According to PBE, CuSnO3 (C2/m) has a volume of 13.3 Å³/atom.
According to optB88-vdW, TaNbC₂ (P4/mmm) has a volume of 11.3 Å³/atom.